Relaxed structures from a DFT study of randomly placed Cl atoms on N sites in TaN (Fm-3m); 12.0 per 100 lattice sites, or 24% of the N sites

They can include metastable forms, forms that only their symmetry keeps from distorting, and reference structures, such as a clean host or a free molecule. Many lattices were held, and may come from another functional. Learned potentials proposed many of the starting structures, and made any amorphous part.

A periodic cell (25 Cl, 79 N and 104 Ta atoms), relaxed in PBEsol with the lattice free:
208
Lattice="-13.18 0.2085 -6.2298 -5.9534 8.9065 9.1586 5.5235 8.55 -9.0102" pbc="T T T"
N -7.722 8.749 -13.001
Ta -5.635 8.658 -12.543
Cl -3.076 8.791 -12.371
N 0.328 8.569 -11.108
Ta -10.015 6.612 -10.927
N -9.819 8.716 -10.867
Ta -10.047 10.778 -10.768
N -7.806 6.606 -10.726
Ta -5.555 6.667 -10.675
Ta -7.631 8.93 -10.721
N -7.956 11.146 -10.449
Ta -5.905 11.201 -10.153
Cl -3.919 9.772 -9.579
N 3.613 8.455 -9.045
Ta 0.538 8.63 -9.021
N -1.422 8.124 -8.934
Ta -2.991 6.746 -8.775
Cl -7.614 4.347 -8.732
Ta -10.182 4.449 -8.724
N -9.869 6.63 -8.747
Ta -10.322 8.849 -8.654
Ta -7.71 6.954 -8.585
N -5.241 7.005 -8.497
N -10.463 11.067 -8.534
Ta -5.096 4.916 -8.443
N -8.097 9.012 -8.383
Ta -5.913 8.994 -8.265
Ta -8.31 11.177 -8.325
Ta -10.384 13.229 -8.268
N -8.322 13.374 -8.177
N -6.201 11.204 -8.024
Ta -6.245 13.363 -7.926
Ta -4.128 11.521 -7.791
Ta 1.494 10.823 -6.962
Ta 1.199 6.641 -6.85
Ta 3.235 8.524 -6.914
Ta -9.926 2.521 -6.772
Ta -2.962 4.405 -6.792
Ta -12.483 8.665 -6.761
N -12.442 6.444 -6.728
N 3.585 10.672 -6.718
Ta -12.984 4.33 -6.584
Ta -10.182 6.676 -6.569
Cl -2.102 10.547 -6.627
N -11.663 13.214 -6.551
N -10.017 4.556 -6.468
N -5.789 4.711 -6.466
N -10.444 9.005 -6.481
Ta -10.79 15.198 -6.475
N -12.057 2.439 -6.437
N -8.026 6.513 -6.371
N -12.941 10.68 -6.361
Ta -5.958 6.869 -6.345
Cl -3.455 7.171 -6.269
Ta -10.709 11.233 -6.253
Cl -0.784 7.876 -6.128
Ta -8.317 8.845 -6.145
N -6.226 9.081 -6.061
N -8.49 11.077 -6.109
Ta -7.855 4.31 -6.023
N -8.793 15.689 -6.005
Ta -4.224 9.524 -5.85
Ta -8.62 13.377 -5.949
Ta -6.304 11.286 -5.814
N -6.292 13.491 -5.763
Ta -4.072 13.013 -5.418
Ta -1.152 5.316 -5.129
N 1.026 10.78 -4.935
Ta -2.94 2.572 -4.671
N -3.141 4.745 -4.711
N 0.925 6.272 -4.733
Ta -12.374 6.593 -4.713
Ta 1.165 8.512 -4.726
Ta 1.171 4.089 -4.514
N -12.469 4.46 -4.517
N -11.449 15.514 -4.451
Ta -7.211 2.151 -4.407
Ta -13.05 2.323 -4.429
Ta -10.523 8.613 -4.405
Ta -11.339 13.32 -4.351
N -13.389 13.467 -4.427
Cl -9.946 2.332 -4.325
Ta -5.104 4.58 -4.315
Ta -10.306 4.821 -4.3
N -5.063 2.36 -4.205
N -5.926 6.584 -4.18
Ta -8.239 6.758 -4.212
N -11.125 10.768 -4.195
Ta -1.236 13.097 -4.246
N -8.132 4.567 -4.079
Ta -13.518 11.114 -4.139
Cl -6.851 15.748 -4.068
Ta -8.942 11.318 -3.962
Cl -13.702 8.653 -3.887
N -8.453 9.074 -3.872
N -2.891 12.019 -3.944
Ta -9.411 15.334 -3.949
Ta -6.297 8.679 -3.843
N -8.386 13.406 -3.848
Ta -13.446 15.518 -3.693
Ta -4.485 10.904 -3.637
N -6.65 11.212 -3.642
Ta -6.262 13.341 -3.552
Cl -3.624 8.463 -3.523
N -10.556 6.749 -3.384
Cl -0.89 9.24 -3.421
Ta 0.743 10.901 -2.908
Cl -1.433 6.259 -2.839
Ta -1.303 3.788 -2.604
Ta 1.107 6.346 -2.578
N -2.617 2.253 -2.433
N -10.683 4.046 -2.403
N 0.864 4.127 -2.423
Ta -12.946 4.423 -2.449
N -0.767 12.303 -2.309
N -4.729 4.436 -2.21
Ta -11.392 11.469 -2.225
Ta -4.652 2.213 -2.095
Ta -8.05 4.775 -2.081
Ta -5.718 6.182 -2.108
Ta -2.835 13.224 -2.091
Ta -13.459 13.345 -2.135
Ta -9.341 13.425 -1.975
N -2.664 15.365 -2.022
Cl -7.182 2.437 -1.911
Cl -15.475 4.793 -1.843
N -16.029 9.035 -1.849
Cl -11.187 8.951 -1.842
Ta -15.733 11.159 -1.827
N -9.296 11.271 -1.794
N -15.674 13.342 -1.846
Ta -4.885 15.31 -1.81
N -6.333 8.992 -1.661
Ta -8.28 9.425 -1.723
N -13.514 11.117 -1.717
N -5.225 13.299 -1.652
N -9.433 15.586 -1.696
Ta -6.08 11.373 -1.55
Ta -7.439 16.3 -1.643
Ta -10.62 5.772 -1.455
Cl -13.152 6.659 -1.475
Ta -13.958 8.97 -1.462
N -11.414 13.408 -1.34
Ta -4.345 8.811 -1.204
Cl -8.511 6.966 -1.105
N -1.967 4.283 -0.553
Cl -1.834 8.248 -0.6
Cl -0.194 15.247 -0.409
Ta 0.096 0.347 -0.28
Ta -2.25 2.065 -0.272
Ta -4.022 4.272 -0.301
Ta -0.442 12.354 -0.317
Ta -6.806 13.893 -0.221
N -4.601 2.206 0.02
N -2.434 13.197 -0.019
Ta -2.961 15.372 0.132
Ta -8.29 11.456 0.212
N -8.94 13.513 0.166
Cl -7.687 4.26 0.317
Ta -16.261 8.91 0.304
N -8.741 9.317 0.336
N -16.1 11.135 0.285
N -5.087 15.323 0.269
N -16.246 6.721 0.403
N -12.912 8.841 0.445
Cl -11.147 11.182 0.421
Ta -14.03 10.689 0.495
Ta -6.482 9.04 0.562
N -6.226 11.225 0.615
N -10.672 6.529 0.677
Ta -10.816 8.558 0.728
Ta -4.176 10.866 0.655
Ta -4.747 6.845 0.863
Ta -14.041 7.041 0.861
N -4.253 8.83 0.872
N -6.736 6.985 1.068
Ta -8.664 6.265 1.532
Ta -1.755 4.084 1.567
Cl -5.194 4.513 1.953
Ta -2.217 12.926 2.037
Cl -4.691 13.079 2.018
Cl -2.621 6.427 2.09
N -2.645 10.856 2.246
N -2.541 15.185 2.243
N -8.501 11.266 2.347
Ta -13.072 8.956 2.595
Ta -8.813 9.126 2.558
N -13.663 11.075 2.593
N -10.965 9.223 2.735
N -6.526 9.287 2.702
Ta -6.44 11.5 2.727
Ta -11.042 6.932 2.809
Cl -16.472 9.053 2.912
Ta -4.347 9.345 2.912
Ta -11.448 11.474 2.925
N -7.792 5.539 3.248
Ta -6.407 7.168 3.185
N -4.922 10.888 4.305
N -5.319 6.031 4.64
Ta -3.534 6.906 4.615
Ta -8.649 7.028 4.753
N -8.723 9.256 4.754
Ta -6.628 9.556 4.836
Ta -10.786 9.112 4.983
Ta -6.242 7.147 6.114
Ta -5.089 10.881 6.815
N -6.43 9.171 6.869
Ta -8.6 9.027 7.01
